Simulation summary

orthorhombic Sn3Ge3S2Se2Te2 [No. 25], 1/1 SL
functional: r²SCAN
formation enthalpy: -0.19 eV per atom

BeCu2SiSe2S2 [Pm], 2 + 2 superlattice
functional: PET-MAD-S 1.6 (machine-learned potential)
volume per atom: 18.1 Å³ per atom

gamma titanium monoaluminide
functional: GGA-PBEsol
volume per atom: 15.8 Å³ per atom

tetragonal Al2YLaO6 [No. 123], 1/1 SL
functional: rSCAN
median optical transition energy: 9.404 eV